Calculated properties

Within r2SCAN, an O atom (bonded to 2 In and 1 Zn at 1.99 to 2.05 Å) in a-InGaZnO₄ (cooling rate 3 K/ps) (defect-free, quenched sample 2) (remark: such values missed their lab check; a learned potential made the glass) is found to have a quadrupole coupling C_Q of ¹⁷O of 4.17 MHz and a field-gradient asymmetry η of 0.74.